## TaNbO₅ (space group C2, #5), neutral antisite tantalum on the niobium sublattice, 28-atom cell, from the pure elements
vdW-DF results
remark: doubtful: it includes the strain energy of another functional's geometry
defect formation enthalpy ΔHf: -0.78 eV